amorphous SiO2 with 4.1 OH per nm², etch step (*O)3SiF + H2(g) → (*O)2SiHF + *OH (H2 breaking the Si-O back bond), at the Si that starts bonded to F at 1.58, O at 1.60, O at 1.61 and O at 1.63 Å, whose 1.63 Å bond breaks, 1.45 nm² cell / r2SCAN+rVV10 (remark: one patch of a glass that a learned potential made; one site of one small amorphous model; the reference surface relaxed to a lower form; the surface is metastable, as it has a lower form; charges from the smooth valence density) / net charge of the gas-derived atoms at the transition state from Bader analysis: -0.05 e / Σq_Bader (gas-derived atoms, products adsorbed): 0.00 e
β-Si3N4(0001) with 6.0 NH2 and 6.0 NH per nm², etch step (*N)2(*NH)SiF + HF(g) → (*N)2SiF2···*NH2 (HF adding across the Si-N back bond (to *NH); biaxially strained by +4%), 1.62 nm² cell / r2SCAN+rVV10 (remark: charges from the smooth valence density) / net charge of the gas-derived atoms at the transition state from Bader analysis: -0.27 e / Σq_Bader (gas-derived atoms, products adsorbed): -0.37 e
clean m-ZrO2 (-111) surface, etch step COF2(g) → COF (on 1 O and 1 Zr) + F (on 1 Zr) (COF2 breaking its C-F bond), 1.33 nm² surface cell / r2SCAN+rVV10 (remark: charges from the smooth valence density) / Σq_Bader (gas-derived atoms, products adsorbed): -0.18 e